Computed values

Crystal, System, Functional, Remark, Result
(2×1)-O/W(110) with 1/2 ML of O at 3-fold sites, "reaction Ru(tmm)(CO)3 → C7H5O3Ru* + H* (by C-H scission, on the surface's metal atoms; Ru(tmm)(CO)3 = tricarbonyl(trimethylenemethane)ruthenium), cell footprint 1.13 nm², gas pressure set to 10 Pa", transition-state theory on rev-vdW-DF2//r2SCAN+rVV10, "this method missed its lab check on sticking probabilities; a lower, reacted state exists; a structure isn't fully relaxed; the saddle may be that of another motion", log10(k_rev/s⁻¹) at 250 °C 2.2; log10 of the fraction of impinging molecules that react at 250 °C -7.4
a-HfO2 with an OH site density of 6.7 sites/nm², "reaction [C4H9S]* + Y(MeCp)3 → MeCp* + [C4H9S]Y(MeCp)2 (Y(MeCp)3 = tris(methylcyclopentadienyl)yttrium) at a full inhibitor layer of butanethiol (bound by BuSH + OH* → C4H9S* + H2O; 3.3 per nm²), cell footprint 1.19 nm², gas pressure set to 10 Pa", transition-state theory on r2SCAN+rVV10, "not checked against measurements; from a constrained structure, not a true saddle; in the adsorbed product the ligand only bridges to the surface; one patch of a glass that a learned potential made; with estimated vibrations", log10(k_rev/s⁻¹) at 250 °C 5.7
bare copper(111), "reaction HfCl4 → HfCl3* + Cl* at a full inhibitor layer of pyridine (bound by pyridine → C5H4N* + ½ H2; 4.7 per nm²), less one molecule per cell,, cell footprint 1.48 nm², gas pressure set to 10 Pa", transition-state theory on r2SCAN+rVV10, "not checked against measurements; from a constrained structure, not a true saddle; the inhibitors move aside, over an unknown barrier; the top may be a constrained point on the way into the layer; with estimated vibrations", log10(k_rev/s⁻¹) at 250 °C 11.1
bare molybdenum(110), "reaction MoF6 → MoF4* + F* + F* at a full inhibitor layer of butanethiol (bound by BuSH → C4H9S* + ½ H2; 5.9 per nm²), cell footprint 1.54 nm², gas pressure set to 10 Pa", transition-state theory on rev-vdW-DF2//r2SCAN+rVV10, "not checked against measurements; each molecule is taken to wait as the bound ion; from a constrained structure, not a true saddle; the inhibitors move aside, over an unknown barrier; the top may be a constrained point on the way into the layer; with estimated vibrations", log10(k_rev/s⁻¹) at 400 °C 0.8
bare Ru(0001), "reaction [C4H6O2]H* + RuO4 → [C4H6O2]ORuO2(OH)* at a full inhibitor layer of butanoic acid (bound by nPrCOOH → C4H7O2* + ½ H2; 6.3 per nm²), 1.57 nm² cell, gas at 10 Pa", transition-state theory on r2SCAN+rVV10, not checked against measurements; an unconfirmed saddle; with estimated vibrations, log10(k_rev/s⁻¹) at 250 °C -8.5; log10 of the fraction of impinging molecules that react at 250 °C -10.6
clean (100)-oriented TiN surface, "reaction RuO4 → RuO3* + O* at a full inhibitor layer of diethyl sulfide (bound by Et2S → C2H5S* + C2H5*; 2.2 per nm²), cell footprint 1.78 nm², gas pressure set to 10 Pa", transition-state theory on optB88-vdW//r2SCAN+rVV10, not checked against measurements; an unconfirmed saddle; other bonds change too; with estimated vibrations, log10(k_rev/s⁻¹) at 250 °C 5.8; log10 of the fraction of impinging molecules that react at 250 °C 0.0
unpassivated a-Al2O3 slab without adsorbates, "reaction RuCp2 → Ru(C5H5)* + C5H5* (RuCp2 = bis(cyclopentadienyl)ruthenium), cell footprint 1.11 nm², gas pressure set to 10 Pa", transition-state theory on HSE06-D3(BJ)//r2SCAN+rVV10, r2SCAN+rVV10 missed its lab check on sticking probabilities; a lower path may exist; one patch of a glass that a learned potential made, log10(k_rev/s⁻¹) at 250 °C 2.2